Calculations on C$_{12}$H$_{16}$Cu$_{3}$N$_{16}$O$_{2}$ (space group #12) with r²SCAN+rVV10 yield a bulk over shear modulus of 2.72, a longitudinal sound speed of 4.95 km/s, a transverse sound speed of 2.46 km/s, a mean sound speed of 2.76 km/s, a Debye temperature of 388 K and a minimum lattice thermal conductivity of 1.2 W/(m K).
With r²SCAN, we obtain for Sr$_{3}$Ni$_{4}$Al$_{2}$ (space group #12) a mean Bader charge (Sr) of 1.27 e, a mean Bader charge (Ni) of -1.48 e and a mean Bader charge (Al) of 1.07 e.
With r²SCAN+rVV10 shifted to the HSE06 gap, we obtain for C$_{12}$H$_{24}$Br$_{2}$FeN$_{24}$O$_{6}$ (space group #2) a refractive index at long wavelengths of 1.90, an electronic permittivity of 3.61, a refractive index at 589 nm of 1.93, a birefringence at long wavelengths of 0.506, a birefringence at 589 nm of 0.645 and an onset of direct absorption at 1 per μm of 1.91 eV.
Calculations on LiRuBr$_{6}$ (space group #12) with r²SCAN+rVV10 yield a nearest neighbours (Ru–Br) of 2.44 Å and a nearest neighbours (Li–Br) of 2.58 Å.
Calculations on Rb$_{2}$LuSi$_{4}$O$_{10}$F (space group #11) with r²SCAN yield a nearest neighbours (Si–O) of 1.58 Å, a nearest neighbours (Lu–F) of 2.16 Å and a nearest neighbours (Rb–O) of 2.90 Å.
Calculations on KNaHfO$_{3}$ (space group #15) with HSE06 yield a theoretical least direct gap of 5.23 eV, a theoretical band gap with spin-orbit coupling of 5.22 eV and a theoretical least direct gap with spin-orbit coupling of 5.22 eV.
Calculations on YZn$_{2}$ (space group #74) with r²SCAN yield an elastic constant (C11) of 157 GPa, an elastic constant (C12) of 33.1 GPa, an elastic constant (C13) of 48.7 GPa, an elastic constant (C22) of 124 GPa, an elastic constant (C23) of 47.9 GPa and an elastic constant (C33) of 116 GPa.
With r²SCAN, we obtain for Ba$_{2}$CaZn$_{3}$F$_{12}$ (space group #166) a field gradient Vzz (Ba) of -1.34 ×10²¹ V/m², a field gradient's asymmetry (Ba) of 0.00, a quadrupole coupling size (Ba) of 7.64 MHz, a highest NQR line (Ba) of 3.82 MHz, a field gradient Vzz (Ca) of 4.27 ×10²¹ V/m² and a field gradient's asymmetry (Ca) of 0.00.
With r²SCAN, we obtain for Mg$_{2}$AgAu (space group #225) (remark: metallic, and in good metals electrons carry most of the heat) an electronic thermal conductivity by Wiedemann Franz at 300 K of 160 W/(m K), a bulk over shear modulus of 2.45, a longitudinal sound speed of 3.92 km/s, a transverse sound speed of 2.02 km/s, a mean sound speed of 2.26 km/s, a Debye temperature of 258 K and a minimum lattice thermal conductivity of 0.65 W/(m K).
Calculations on YScCTe (space group P-6m2) with r²SCAN yield a states at the Fermi level of 0.14 per eV per atom.
Calculations on KFe(NO$_{3}$)(PO$_{4}$) (space group #2) with r²SCAN+U yield a field gradient Vzz (K) of 1.45 ×10²¹ V/m², a field gradient's asymmetry (K) of 0.92, a quadrupole coupling size (K) of 2.12 MHz, a highest NQR line (K) of 1.20 MHz, a field gradient Vzz (Fe) of -5.21 ×10²¹ V/m² and a field gradient's asymmetry (Fe) of 0.87.
Calculations on Y$_{6}$PTe$_{5}$ (space group #12) with r²SCAN+rVV10 yield a nearest neighbours (Y–P) of 2.72 Å and a nearest neighbours (Y–Te) of 3.05 Å.
Calculations on La2Au4SnSb (space group P-3m1) with r²SCAN (remark: metallic, and in good metals electrons carry most of the heat) yield a bulk over shear modulus of 3.74, a longitudinal sound speed of 3.21 km/s, a transverse sound speed of 1.43 km/s, a mean sound speed of 1.61 km/s, a Debye temperature of 166 K and a minimum lattice thermal conductivity of 0.40 W/(m K).
With HSE06, we obtain for C$_{16}$H$_{10}$Cl$_{4}$O$_{6}$Zn (space group #2) a theoretical least direct gap of 4.28 eV and a theoretical band gap with spin-orbit coupling of 4.28 eV.
Calculations on Li2ZnF4 (space group C2/m) with r²SCAN yield a distance to the next valence band of 0.00 eV.
Calculations on LiPaIr (space group #129) with r²SCAN yield a volume of 19 Å³/atom.